Simulation summary

Crystal	Space group	Method	Remark	Magnetic moment [μ_B/atom]
tetragonal Y2RuCd	#123	r²SCAN+rVV10	-	0.0
monoclinic KPbBP2O8	#9	r2SCAN meta-GGA	-	0.0
trigonal Sn3Te2Se	#164	r2SCAN meta-GGA	-	0.0
tetragonal MgTiNi	#129	r2SCAN meta-GGA	-	0.0
orthorhombic Zr4InGe7	#25	r2SCAN meta-GGA	-	0.0
tetragonal FeCo5Ga2	#123	r2SCAN meta-GGA	-	1.4
FeCo4Al	C2/m	r²SCAN+rVV10	-	1.6
Na4CuO3	Cc	r²SCANh	the magnetic order is undecided	0.1
orthorhombic Tb2Al3Ge4	#64	GGA-PBEsol	4f moments left out	0.0
Y2Ir2Si	C2/m	r2SCAN meta-GGA	-	0.0
luzonite-type Ga0.75Al0.25As	-	HSE06 hybrid DFT	-	0.0
monoclinic Zr4C2O	#12	r2SCAN meta-GGA	-	0.0
zircon-type LuVO4	-	r²SCAN+D4	-	0.0
CaNi5Si2	Immm	r2SCAN meta-GGA	-	0.0
orthorhombic AgAsO2	#33	r2SCAN meta-GGA	-	0.0
Y8As3S4	C2/m	r2SCAN meta-GGA	-	0.0
hexagonal Sc6NiTe2	#189	r2SCAN meta-GGA	the magnetic order is undecided	0.1
eulytine (Bi4Si3O12)	-	r2SCAN meta-GGA	-	0.0
orthorhombic V3Al2B2	#65	r2SCAN meta-GGA	-	0.0
tetragonal Cd3BeS4	#121	r²SCAN+rVV10	-	0.0
rhombohedral Sc3AsTe2	#166	r2SCAN meta-GGA	-	0.0
orthorhombic TiNb2C	#65	r2SCAN meta-GGA	-	0.0
Zr3TlS	Cmcm	r2SCAN meta-GGA	-	0.0
monoclinic TlMn2S4	#10	r2SCAN meta-GGA	the magnetic order is undecided	1.0